compound, space group, case, theory, remark, specific surface energy [J m-2]
Ti3AuAl2(100) surface, Cmmm, 3.9 Å film, PET-MAD-S 1.6 (machine-learned potential), -, 1.90
Y2Hf2N3(001) surface, C2/m, 16.4 Å film, DFT (LDA), doubtful: it includes the strain energy of another functional's geometry, 2.14
Ca2Au2Al(100) surface, C2/c, 9.8 Å film, DFT-r2SCAN, -, 0.66
Au4In2SnSb(100) surface, I4/mmm, 8.4 Å film, DFT-r2SCAN, -, 0.45
AgBi2F8(110) surface, C2/m, 10.5 Å film, DFT-PBEsol, -, 0.38
D4 AgSbTe2(110) surface, -, 6.0 Å film, PET-OMAD-S (machine-learned potential), -, 0.20
Sr2SbBr(101) surface, I4_1/amd, 11.6 Å film, PET-OMAD-S (machine-learned potential), -, 0.36
NiSn3(10-10) surface, P6_3/m, 12.2 Å film, DFT-HSE06, doubtful: it includes the strain energy of another functional's geometry, 0.41
β-Nb2C(11-20) surface, -, 8.1 Å film, HISS, doubtful: it includes the strain energy of another functional's geometry, 3.67
Y2RuCo, Fm-3m, "(110) surface, 11.8 Å film", SevenNet-l3i5 (machine-learned potential), -, 0.96
La2PdIn2, C2/m, "(110) surface, 11.2 Å film", DFT-HSE06, doubtful: it includes the strain energy of another functional's geometry, 0.91
Ru2PtAg(11-20) surface, R3m, 8.1 Å film, BEEF-vdW, doubtful: it includes the strain energy of another functional's geometry, 1.98
V4Ni2P3, Amm2, "(010) surface, 15.7 Å film", DFT-HSE06, doubtful: it includes the strain energy of another functional's geometry, 2.15
Ba2Ag2S2Se(001) surface, C2/m, 11.9 Å film, DFT-r2SCAN, -, 0.34
Ta3Nb4, I4/mmm, "(110) surface, 11.6 Å film", WC, doubtful: it includes the strain energy of another functional's geometry, 2.54
Cu8Sn(001) surface, I4/mmm, 5.6 Å film, PET-OMAD-S (machine-learned potential), -, 1.50